Simulation summary

monoclinic ZrO2 (P21/c), interstitial N, in its lowest form at each charge
functional: HSE
remark: not checked against measurements
change in formation energy at a hydrostatic volume change of -1.5% (charge -1, Fermi level at the valence band top): 109 meV
change in formation energy at a hydrostatic volume change of +1.5% (charge -1, Fermi level at the valence band top): -76 meV
change in formation energy at -2% biaxial strain in the (001) plane (charge -1, Fermi level at the valence band top): 234 meV
change in formation energy at +2% biaxial strain in the (001) plane (charge -1, Fermi level at the valence band top): -178 meV
change in formation energy at -1% strain under uniaxial stress along [100] (charge -1, Fermi level at the valence band top): 55 meV
change in formation energy at +1% strain under uniaxial stress along [100] (charge -1, Fermi level at the valence band top): -48 meV

alpha-quartz SiO2, selenium substitutional on oxygen, most stable configuration of each charge state
functional: HSE
remark: not checked against measurements
change in formation energy at a hydrostatic volume change of -1.5% (charge 0): 94 meV
change in formation energy at a hydrostatic volume change of +1.5% (charge 0): -88 meV
change in formation energy at -2% biaxial strain in the (001) plane (charge 0): 247 meV
change in formation energy at +2% biaxial strain in the (001) plane (charge 0): -218 meV
change in formation energy at -1% strain under uniaxial stress along [100] in the most favourable orientation (charge 0): 39 meV
change in formation energy at +1% strain under uniaxial stress along [100] in the most favourable orientation (charge 0): -88 meV

InGaZnO4 (P2/m, #10), tin substitutional on indium neighboring zinc on the gallium site, cations ordered, energetically most favourable configuration at each charge
functional: HSE
remark: not checked against measurements
change in formation energy at a hydrostatic volume change of -1.5% (charge 0): 24 meV
change in formation energy at a hydrostatic volume change of +1.5% (charge 0): -28 meV
change in formation energy at -2% biaxial strain in the (001) plane (charge 0): -28 meV
change in formation energy at +2% biaxial strain in the (001) plane (charge 0): 71 meV
change in formation energy at -1% strain under uniaxial stress along [100] (charge 0): -17 meV
change in formation energy at +1% strain under uniaxial stress along [100] (charge 0): 19 meV

wurtzite AlN (P6_3mc, #186), zinc substitutional on aluminum, most stable configuration of each charge state
functional: HSE
remark: not checked against measurements
change in formation energy at a hydrostatic volume change of -1.5% (charge 0): 82 meV
change in formation energy at a hydrostatic volume change of +1.5% (charge 0): -84 meV
change in formation energy at -2% biaxial strain in the (001) plane (charge 0): 266 meV
change in formation energy at +2% biaxial strain in the (001) plane (charge 0): -261 meV
change in formation energy at -1% strain under uniaxial stress along [100] in the most favourable orientation (charge 0): 46 meV
change in formation energy at +1% strain under uniaxial stress along [100] in the most favourable orientation (charge 0): -48 meV

diamond cubic Si (Fd-3m, #227), chlorine interstitial, most stable configuration of each charge state
functional: HSE
change in formation energy at a hydrostatic volume change of -1.5% (charge +1, Fermi level at the valence band top): 190 meV
change in formation energy at a hydrostatic volume change of +1.5% (charge +1, Fermi level at the valence band top): -186 meV
change in formation energy at -2% biaxial strain in the (001) plane in the most favourable orientation (charge +1, Fermi level at the valence band top): 408 meV
change in formation energy at +2% biaxial strain in the (001) plane in the most favourable orientation (charge +1, Fermi level at the valence band top): -149 meV
change in formation energy at -1% strain under uniaxial stress along [110] in the most favourable orientation (charge +1, Fermi level at the valence band top): 70 meV
change in formation energy at +1% strain under uniaxial stress along [110] in the most favourable orientation (charge +1, Fermi level at the valence band top): -111 meV

3C-SiC (F-43m), Ga on Si's site, in its lowest form at each charge
functional: HSE
remark: not checked against measurements
change in formation energy at a hydrostatic volume change of -1.5% (charge -1, Fermi level at the valence band top): 101 meV
change in formation energy at a hydrostatic volume change of +1.5% (charge -1, Fermi level at the valence band top): -100 meV
change in formation energy at -2% biaxial strain in the (001) plane in the most favourable orientation (charge -1, Fermi level at the valence band top): 87 meV
change in formation energy at +2% biaxial strain in the (001) plane in the most favourable orientation (charge -1, Fermi level at the valence band top): -333 meV
change in formation energy at -1% strain under uniaxial stress along [110] in the most favourable orientation (charge -1, Fermi level at the valence band top): -23 meV
change in formation energy at +1% strain under uniaxial stress along [110] in the most favourable orientation (charge -1, Fermi level at the valence band top): -88 meV

wurtzite GaN, nitrogen on the gallium site, most stable configuration of each charge state
functional: HSE
remark: not checked against measurements
change in formation energy at a hydrostatic volume change of -1.5% (charge +2, Fermi level at the valence band top): -4 meV
change in formation energy at a hydrostatic volume change of +1.5% (charge +2, Fermi level at the valence band top): -16 meV
change in formation energy at -2% biaxial strain in the (001) plane (charge +2, Fermi level at the valence band top): 199 meV
change in formation energy at +2% biaxial strain in the (001) plane (charge +2, Fermi level at the valence band top): -131 meV
change in formation energy at -1% strain under uniaxial stress along [100] in the most favourable orientation (charge +2, Fermi level at the valence band top): 10 meV
change in formation energy at +1% strain under uniaxial stress along [100] in the most favourable orientation (charge +2, Fermi level at the valence band top): -43 meV

monoclinic HfO2, iridium interstitial, most stable configuration of each charge state
functional: HSE
remark: not checked against measurements
change in formation energy at a hydrostatic volume change of -1.5% (charge -1, Fermi level at the valence band top): 214 meV
change in formation energy at a hydrostatic volume change of +1.5% (charge -1, Fermi level at the valence band top): -192 meV
change in formation energy at -2% biaxial strain in the (001) plane (charge -1, Fermi level at the valence band top): 552 meV
change in formation energy at +2% biaxial strain in the (001) plane (charge -1, Fermi level at the valence band top): -452 meV
change in formation energy at -1% strain under uniaxial stress along [100] (charge -1, Fermi level at the valence band top): 73 meV
change in formation energy at +1% strain under uniaxial stress along [100] (charge -1, Fermi level at the valence band top): -68 meV

rock-salt MgO, sulfur substitutional on oxygen, most stable configuration of each charge state
functional: HSE
remark: the supercell may bias an open shell's anisotropy; not checked against measurements
change in formation energy at a hydrostatic volume change of -1.5% (charge +1, Fermi level at the valence band top): 255 meV
change in formation energy at a hydrostatic volume change of +1.5% (charge +1, Fermi level at the valence band top): -248 meV
change in formation energy at -2% biaxial strain in the (001) plane in the most favourable orientation (charge +1, Fermi level at the valence band top): 549 meV
change in formation energy at -1% strain under uniaxial stress along [110] in the most favourable orientation (charge +1, Fermi level at the valence band top): 90 meV
change in formation energy at +1% strain under uniaxial stress along [110] in the most favourable orientation (charge +1, Fermi level at the valence band top): -109 meV

beta-Ga2O3 (C2/m, #12), zinc substitutional on gallium, most stable configuration of each charge state
functional: HSE
remark: the supercell may bias an open shell's anisotropy; not checked against measurements
change in formation energy at a hydrostatic volume change of -1.5% (charge +1, Fermi level at the valence band top): 102 meV
change in formation energy at a hydrostatic volume change of +1.5% (charge +1, Fermi level at the valence band top): -102 meV
change in formation energy at -2% biaxial strain in the (001) plane (charge +1, Fermi level at the valence band top): 295 meV
change in formation energy at +2% biaxial strain in the (001) plane (charge +1, Fermi level at the valence band top): -272 meV
change in formation energy at -1% strain under uniaxial stress along [100] (charge +1, Fermi level at the valence band top): 92 meV
change in formation energy at +1% strain under uniaxial stress along [100] (charge +1, Fermi level at the valence band top): -94 meV

α-Al2O3 (R-3c), Cl on O's site next to interstitial O, in its lowest form at each charge
functional: HSE
remark: not checked against measurements
change in formation energy at a hydrostatic volume change of -1.5% (charge +1, Fermi level at the valence band top): 522 meV
change in formation energy at a hydrostatic volume change of +1.5% (charge +1, Fermi level at the valence band top): -510 meV
change in formation energy at -2% biaxial strain in the (001) plane (charge +1, Fermi level at the valence band top): 1257 meV
change in formation energy at +2% biaxial strain in the (001) plane (charge +1, Fermi level at the valence band top): -981 meV
change in formation energy at -1% strain under uniaxial stress along [100] in the most favourable orientation (charge +1, Fermi level at the valence band top): 152 meV
change in formation energy at +1% strain under uniaxial stress along [100] in the most favourable orientation (charge +1, Fermi level at the valence band top): -250 meV

beta-Si3N4, gold interstitial, most stable configuration of each charge state
functional: HSE
remark: the supercell may bias an open shell's anisotropy; not checked against measurements
change in formation energy at a hydrostatic volume change of -1.5% (charge 0): 128 meV
change in formation energy at a hydrostatic volume change of +1.5% (charge 0): -124 meV
change in formation energy at -2% biaxial strain in the (001) plane (charge 0): 390 meV
change in formation energy at +2% biaxial strain in the (001) plane (charge 0): -338 meV
change in formation energy at -1% strain under uniaxial stress along [100] (charge 0): 52 meV
change in formation energy at +1% strain under uniaxial stress along [100] (charge 0): -52 meV